Calculated properties

formula; space group; system; functional; remark; result
hydroxyl-covered monoclinic HfO2(001) with a bridging OH density of 7.6 × 10¹⁴ cm⁻²; -; "O atom (bonded to H and O; accepting an H bond from O, donating an H bond to O) of intact adsorbed H2O2, adsorption density 0.95 nm⁻²"; PBEsol ΔSCF on r2SCAN+rVV10 geometries; "not checked against measurements; less sure, as electrons probably drifted into a level that the hole pulls down"; O 1s XPS chemical shift vs. O bonded to both H and O in the free H2O2 molecule -2.56 eV
a-Al2O3/a-InGa3Zn2O8 stack; -; "added O atom (bonded to 1 Al at 1.77 Å and 2 Ga at 1.97 to 2.01 Å; 0.8 Å into the amorphous InGa3Zn2O8 from the interface) at interstitial O (charge -2; 0.8 Å into the amorphous InGa3Zn2O8 from the interface) in a stack"; HSE06 ΔSCF; "atoms' shifts narrowly missed their lab check; one small model of the interface; includes a wider rearrangement of the stack; atoms move off their sites"; O 1s XPS peak shift toward higher binding energy from the average position inside the amorphous InGa3Zn2O8 before the defect is introduced -0.75 eV
SiO2 on a 4H-SiC(1-100) substrate; -; "O atom (bonded to 2 Si at 1.60 to 1.61 Å with an angle of 148°; 4.8 Å from the defect's centre; 2.5 Å into the amorphous SiO2 from the interface) at an O vacancy (charge 0; 5.4 Å into the amorphous SiO2 from the interface) in a stack"; PBEsol ΔSCF on HSE06 geometries; "atoms' shifts narrowly missed their lab check; one small model of the interface"; "O 1s XPS peak shift toward higher binding energy from the average position inside the amorphous SiO2 before the defect is introduced -0.37 eV; O 1s binding energy shift due to initial-state effects, relative to the line averaged over the interior of the amorphous SiO2 before the defect is introduced -0.23 eV; ΔBE(O 1s), final-state component, w.r.t. avg. BE inside defect-free a-SiO2 -0.14 eV"
bixbyite In2O3; Ia-3; Mo on In's site next to a vacancy of In, charge 0, on the In site with 6 O at 2.18 Å and the In site with 6 O at 2.13 to 2.23 Å, atom: O with 1 Mo at 1.78 Å and 1 In at 2.29 Å, 1.8 Å from the defect; r2SCAN ΔSCF; such values missed their lab check; "O 1s core-electron binding energy shift (ΔCEBE) relative to the pristine lattice 0.94 eV; initial-state component of the oxygen 1s XPS chemical shift, referenced to the defect-free host 1.30 eV; final-state relaxation contribution to the O 1s BE shift from the perfect-lattice value -0.36 eV"
amorphous In-Zn oxide (In:Zn = 1:1); -; O atom (of those within 4 Å) whose 1s level changes most at an O vacancy holding one H (charge +1); r2SCAN ΔSCF; "not checked against measurements; a learned potential made the glass; without the cell's charged background, about 0.2 eV higher per unit of positive charge; some sites aren't minima in HSE06; some sites include a lasting rearrangement of the glass"; "ΔEB(O 1s) relative to the O average in the defect-free film (mean of 21 sites) 0.07 eV; O 1s core-level shift (CLS) from the mean O 1s BE of the defect-free film, minimum across 21 sites -0.44 eV; O 1s core-level binding energy shift relative to the O average in the defect-free film (maximum over 21 sites) 0.38 eV; O 1s XPS binding energy shift from the oxygen average of the defect-free film, mean of the 7 sites coordinated to 2 In and 2 Zn 0.06 eV; O 1s XPS binding energy shift from the oxygen average of the defect-free film, mean of the 7 sites coordinated to 3 In and 1 Zn 0.21 eV; O 1s XPS binding energy shift from the oxygen average of the defect-free film, mean of the 3 sites coordinated to 1 In and 3 Zn 0.15 eV"
Hf0.5Zr0.5O2 (orthorhombic, (100) orientation) on SiO2 (amorphous); -; "O atom (bonded to 2 Si at 1.61 to 1.62 Å with an angle of 132°; 2.2 Å from the defect's centre; 5.7 Å into the amorphous SiO2 from the other interface) at an O vacancy (charge 0; 5.8 Å into the amorphous SiO2 from the interface) in a stack"; r2SCAN ΔSCF on HSE06 geometries; "atoms' shifts narrowly missed their lab check; one small model of the interface; the alloy is an ordered stand-in; includes this model's interface dipole"; O 1s core-level shift from the average line within undefected orthorhombic-phase Hf0.5Zr0.5O2 1.66 eV
amorphous ternary oxide containing gallium and zinc in a mole ratio of 1 to 5; -; "O atom (neighbours Ga at 1.85 Å (which has 4 O), Zn at 1.97 Å (4 O), Zn at 2.01 Å (4 O), Zn at 2.03 Å (3 O); 3.35 Å from the defect) at an O vacancy (charge 0; the missing O was bonded to 4 Zn; nearest metals Zn at 1.5 Å, Zn at 1.7 Å, Zn at 2.4 Å, Zn at 2.9 Å and Zn at 3.0 Å)"; r2SCAN ΔSCF; "not checked against measurements; a learned potential made the glass; includes a lasting rearrangement of the glass"; O 1s binding energy relative to the average for oxygen in the defect-free film 0.22 eV
clean (10-10)-oriented GaN surface; -; O atom (bonded to C and Al, and to Ga of the surface) of intact adsorbed AlMe2(OiPr), adsorption density 1.01 nm⁻²; HSE06 ΔSCF on r2SCAN+rVV10 geometries; "not checked against measurements; at best metastable, as a reacted form is lower"; ΔBE(O 1s) vs. O bonded to C and Al in AlMe2(OiPr)(g) -0.08 eV
amorphous InGaZnO_x (In/Ga/Zn molar ratio 3/2/1); -; "O atom (neighbours Ga at 1.89 Å (which has 4 O), Ga at 1.93 Å (3 O), Zn at 2.02 Å (5 O), In at 2.35 Å (5 O); 2.51 Å from the defect) at an O vacancy holding one H (charge +1; as H on metal; the missing O was bonded to 2 In, 1 Ga and 1 Zn; nearest metals Ga at 1.9 Å, Zn at 2.1 Å, In at 2.3 Å, In at 2.7 Å and In at 3.2 Å)"; LAK ΔSCF on r2SCAN geometries; "not checked against measurements; a learned potential made the glass; without the cell's charged background, about 0.2 eV higher per unit of positive charge"; O 1s binding energy relative to the average for oxygen in the defect-free film 0.43 eV
amorphous ternary oxide containing gallium and zinc in a mole ratio of 5 to 1; -; "O atom (of a hydroxyl; neighbours Ga at 1.83 Å (which has 4 O), Ga at 1.92 Å (3 O); H at 1.054 Å; 1.05 Å from the defect) at interstitial H (charge -1; as a hydroxyl; nearest metals Ga at 2.3 Å, Ga at 2.4 Å, Ga at 2.6 Å, Ga at 2.7 Å and Zn at 3.1 Å)"; LAK ΔSCF on r2SCAN geometries; "a learned potential made the glass; metals trap two of the electrons; without the cell's charged background, about 0.2 eV higher per unit of positive charge"; O 1s binding energy relative to the average for oxygen in the defect-free film 0.88 eV
beta-Ga2O3; C2/m; Hf-Zn pair (Hf_{Ga}–Zn_{Ga}), charge 0, on the Ga site with 6 O at 1.94 to 2.07 Å, atom: O with 1 Ga at 1.83 Å, 1 Hf at 1.97 Å and 1 Zn at 2.09 Å, 2.0 Å from the defect; PBEsol ΔSCF on r2SCAN geometries; such values missed their lab check; "O 1s XPS chemical shift vs. the equivalent site in the defect-free crystal -0.05 eV; ΔEB(O 1s) relative to the perfect-crystal O site average -0.27 eV"
a-ZrO2/a-Al2O3 stack; -; "O atom (bonded to 3 Zr at 2.01 to 2.19 Å; 2.5 Å from the defect's centre; 0.7 Å into the amorphous ZrO2 from the interface) at an O vacancy (charge 0; 1.9 Å into the amorphous ZrO2 from the interface) in a stack"; HSE06 ΔSCF; "atoms' shifts narrowly missed their lab check; one small model of the interface"; change in the same atom's O 1s binding energy on introducing the defect 0.01 eV
amorphous ternary oxide containing indium and zinc in a mole ratio of 1 to 2; -; "O atom (neighbours Zn at 1.86 Å (which has 4 O), Zn at 1.98 Å (3 O), In at 2.07 Å (5 O); 2.67 Å from the defect) at interstitial H (charge -1; as H on metal; nearest metals Zn at 1.6 Å, In at 2.2 Å, Zn at 2.4 Å, Zn at 3.1 Å and In at 3.3 Å)"; r2SCAN ΔSCF; "not checked against measurements; a learned potential made the glass; usually not the lowest form at this charge; without the cell's charged background, about 0.2 eV higher per unit of positive charge"; O 1s binding energy relative to the average for oxygen in the defect-free film -0.54 eV
amorphous InGaZnO4 quenched at 3 K/ps; -; "O atom (of a hydroxyl; neighbours Ga at 1.89 Å (which has 4 O), Zn at 2.03 Å (4 O), Zn at 2.13 Å (5 O); H at 1.018 Å; 1.02 Å from the defect) at interstitial H (charge +1; as a hydroxyl; nearest metals Ga at 2.2 Å, Zn at 2.4 Å, Zn at 2.4 Å, Zn at 2.5 Å and In at 2.7 Å)"; r2SCAN ΔSCF; "a learned potential made the glass; without the cell's charged background, about 0.2 eV higher per unit of positive charge"; O 1s binding energy relative to the average for oxygen in the defect-free film 1.03 eV
amorphous In-Ga-Zn oxide (In:Ga:Zn = 2:1:3); -; "O atom (neighbours Ga at 1.84 Å (which has 4 O), In at 2.13 Å (5 O), In at 2.15 Å (5 O); 2.36 Å from the defect) at an O vacancy (charge 0; the missing O was bonded to 1 In, 1 Ga and 2 Zn; nearest metals Zn at 1.6 Å, Zn at 1.6 Å, In at 2.0 Å, Ga at 2.3 Å and Zn at 3.3 Å)"; r2SCAN ΔSCF; "not checked against measurements; a learned potential made the glass"; O 1s binding energy relative to the average for oxygen in the defect-free film 0.17 eV
α-cristobalite SiO2(101) with 4.9 Si-H groups per nm²; -; "O atom (in HO2; bonded to O, and to Si of the surface) of reacted O3 (split into OH (with H from the slab, on Si) and HO2 (with H from the slab, on Si)), adsorption density 0.61 nm⁻²"; PBEsol ΔSCF on r2SCAN+rVV10 geometries; "not checked against measurements; other products may be lower; less sure, as electrons probably drifted into a level that the hole pulls down"; O 1s core-electron binding energy shift (ΔCEBE) relative to O bound to O in an isolated O3 molecule -2.89 eV